Simulation summary

Compound & System & Functional & Remark & Effective correlation energy U_eff at charge state 0 [eV] \\
\hline
substitutional C at the Si site near the interface between SiO$_{2}$ and the polar faces of 4H-SiC & 5.2 Å into the amorphous SiO2 from interface 2, the C face, (000-1), of 4H-SiC against SiO2, at a site bonded to 4 O & DFT (r2SCAN) & one site in one model; the same calculation in HSE06 missed its lab check & 5.12 \\